DFT results

Cs3Hg2Br5Cl2 in I4/mmm / r²SCAN+rVV10 / electron density of states mass 0.47 m_e / effective density of conduction states at 300 K 8.1e+18 per cm³ / distance to the next conduction band 1.66 eV / hole mass 0.54 m_e / hole density of states mass 1.5 m_e / effective density of valence states at 300 K 4.7e+19 per cm³
monoclinic Bi1 O6 Rb3 Sr2 in C2/m / DFT (r2SCAN) / electron density of states mass 0.52 m_e / effective density of conduction states at 300 K 9.5e+18 per cm³ / distance to the next conduction band 3.24 eV / hole mass 4.7 m_e / hole density of states mass 11 m_e / effective density of valence states at 300 K 9.1e+20 per cm³